With DFT (r2SCAN), we obtain for Sr3PaO6 [R-3] a plasma frequency of 0.56 eV, a rms Fermi velocity of 0.64 ×10⁵ m/s, a resistivity times mean free path of 103 ×10⁻¹⁶ Ω m², a lowest plasma frequency of 0.53 eV, a highest plasma frequency of 0.58 eV and a resistivity times mean free path along best axis of 99.8 ×10⁻¹⁶ Ω m².
With DFT (r2SCAN), we obtain for SrAu₄Si [#63] a resistivity times mean free path along worst axis of 40.9 ×10⁻¹⁶ Ω m².
With DFT (r2SCAN), we obtain for Y₂Cu₂Zn [#127] an interband ε2 (3 eV) of 11 and an interband ε2 (5 eV) of 5.8.
With r2SCAN+rVV10, we obtain for Rb3Bi2SbTe6 [C2/m] a mean Bader basin volume (Rb) of 30.2 Å³, a mean Bader basin volume (Bi) of 26.8 Å³, a mean Bader basin volume (Sb) of 25.6 Å³ and a mean Bader basin volume (Te) of 47.3 Å³.
Calculations on LaWO₄F [#12] with hybrid DFT (HSE06) yield a computed least direct gap of 6.07 eV, a computed band gap with spin-orbit coupling of 5.97 eV and a computed least direct gap with spin-orbit coupling of 6.05 eV.
Calculations on Rh₄CuZn₃ [#139] with DFT (r2SCAN) yield a reflectance (450 nm) of 54 %, a reflectance (550 nm) of 50 %, a reflectance (633 nm) of 50 % and a reflectance (650 nm) of 52 %.
With DFT (r2SCAN), we obtain for Fe₃Co [#129] a reflectance (450 nm) of 51 %, a reflectance (550 nm) of 53 %, a reflectance (633 nm) of 54 % and a reflectance (650 nm) of 55 %.
Calculations on Y₃CuAu₂ [#164] with DFT (r2SCAN) yield a plasma frequency of 4.30 eV, a rms Fermi velocity of 5.53 ×10⁵ m/s, a resistivity times mean free path of 15.3 ×10⁻¹⁶ Ω m², a lowest plasma frequency of 4.12 eV, a highest plasma frequency of 4.39 eV and a resistivity times mean free path along best axis of 14.8 ×10⁻¹⁶ Ω m².